First-principles data

ordered YTi0.5Hf1.5Ir3 (Immm, orthorhombic) was studied in HSE06, where its energy of formation equals -1.0 eV per atom. CSe2 (Pnma, orthorhombic) was studied in rVV10, where its hole mass (harmonic mean over directions) equals 1.029 m_e. Within r²SCAN+rVV10, Ca2IrAlO6 (C2/m, monoclinic) is found to have a net moment of 0.2 μB per atom. Ag2InF5 (Cmcm) (+1% biaxial strain in the (010) plane) was studied in evGW0@r²SCAN, where its calculated band gap equals 4.4 eV. AuNi3Sn3 (Cm) was studied in AM05, where its density of states within about 0.2 eV of the Fermi level equals 0.466 states/eV per atom. Within r2SCAN, Hf2TiSSe5 (P3m1) (remark: doubtful: it includes the strain energy of another functional's geometry) is found to have an energy of formation of -1.5 eV per atom. Within LDA, CdAsP (R3m, rhombohedral) (remark: doubtful: it includes the strain energy of another functional's geometry) is found to have an energy of formation of 0.2 eV per atom. PtMo2Si2 (C2/m, monoclinic) was studied in r2SCAN, where its energy of formation equals -0.3 eV per atom. Within rVV10, C7H3ClN2O2 (P-1, triclinic) (ε_biax = +0.75% in the (001) plane) (remark: doubtful) is found to have a mean electron mass of 7.20 electron masses. Within r2SCAN, FeNi5 (P4/mmm, tetragonal) (ε_biax = +3% in the (001) plane) is found to have a calculated band gap of 0.0 eV. TaV3B4 (Cm) (Imm2 order) was studied in BEEF-vdW, where its density of states within about 0.4 eV of the Fermi level equals 0.318 states/eV per atom. LaFCl2 (P63/mmc) (+1.6% biaxial strain in the (0001) plane) was studied in SevenNet-l3i5+D3(BJ) (machine-learned potential), where its energy relative to the unstrained cell equals 5.526 meV/atom and its mean in-plane stress, positive in tension equals 2.245 GPa. Within MEAM (force field), FeCoNi4 (Pmmm, orthorhombic) (remark: without LO-TO splitting) is found to have a top optical phonon of 311 cm⁻¹. Within PET-OMAD-S (machine-learned potential), Ti4W5 (P-3m1, trigonal) is found to have a volume of 16 Å³ per atom. Within TM, CrMnSb2O8 (Cmmm) is found to have a density of states within about 0.4 eV of the Fermi level of 0.132 states/eV per atom, a spin polarisation near the Fermi level of 78.46 % and a largest spin moment on one atom of 3.604 μB. Zr4TiC4 (I4/m, tetragonal) was studied in r2SCAN, where its lattice constant a equals 7.321 Å, its lattice constant c equals 4.699 Å, its density equals 6.077 g/cm³ and its mean distance to the nearest neighbour equals 2.215 Å. Within PET-OMat-S (machine-learned potential), Fe2AgSe2 (I4/mmm, tetragonal) is found to have a volume of 18 Å³ per atom. α-V2O5 (under +1.5% shear between [001] and [010]) was studied in PBEsol, where its hole mass (harmonic mean over directions) equals 2.899 m_e, its energy relative to the unstrained cell equals 0.293 meV/atom and its shear stress equals 0.499 GPa. Within PET-OMat-S (machine-learned potential), W9Cu (Cmmm, orthorhombic) is found to have an energy of formation of 0.1 eV per atom. Mo4ReS9Te (Cm, monoclinic) was studied in HSE06+D3(BJ) (remark: doubtful: the cells may be in different spin or electronic states, so their differences needn't come from the stated change), where its largest spin moment on one atom equals 0.766 μB. TiHf2NbO8 (Cm, monoclinic) was studied in SevenNet-l3i5 (machine-learned potential) (remark: without LO-TO splitting), where its top optical phonon equals 742 cm⁻¹. Within v2-sregTM, TiTe3 (P21/m, monoclinic) (under uniaxial strain of +3% in the [100] direction) is found to have a calculated band gap of 0.0 eV. Within r2SCAN, NbMnFe (Imma, orthorhombic) (under uniaxial strain of +2% in the [100] direction) is found to have a density of states within about 0.2 eV of the Fermi level of 1.221 states/eV per atom, an energy relative to the unstrained cell of 4.509 meV/atom and a uniaxial stress, positive in tension of 5.764 GPa. Within r2SCAN, CdRhF6 (R-3) is found to have a volume of 14 Å³ per atom. C8H16N2O8S2 (P-1, triclinic) (at a pressure of 3 GPa) was studied in HSE06+D3, where its longest distance from H to its first shell of neighbours equals 1.336 Å and its change in volume equals -10.00 %. Within PBEsol, TlSbF6 (R-3, rhombohedral) is found to have an elastic constant C13 of 8.42 GPa, an elastic constant C33 of 33.26 GPa, an elastic constant C44 of 5.45 GPa, a Poisson's ratio (Hill average) of 0.291, a longitudinal speed of sound in a polycrystal of 2.196 km/s and a transverse speed of sound in a polycrystal of 1.192 km/s. Within SOGGA, Pt2PbSn (Fdd2, orthorhombic) is found to have an energy of formation of -0.4 eV per atom. Zr2VN3 (Immm, orthorhombic) was studied in LDA, where its density of states within about 0.2 eV of the Fermi level equals 0.582 states/eV per atom, its largest spin moment on one atom equals 0.002 μB and its spin polarisation near the Fermi level equals 27.26 %. Within r2SCAN, UBi2O6 (P-3m1) (+0.5% biaxial strain in the (0001) plane) is found to have an energy relative to the unstrained cell of 0.536 meV/atom and a mean in-plane stress, positive in tension of 1.236 GPa. FeCo3Al4 (P4/mmm, tetragonal) was studied in PBEsol, where its lattice constant a equals 2.825 Å, its lattice constant c equals 11.32 Å, its density equals 6.258 g/cm³ and its mean distance to the nearest neighbour equals 2.439 Å. Within PET-OMat-S (machine-learned potential), B2Al4N5As (P3m1, trigonal) is found to have an elastic constant C44 of 11.21 GPa and a Poisson's ratio (Hill average) of 0.297. Cd2SSe (R-3m) was studied in PBEsol+D3, where its volume equals 21 Å³ per atom.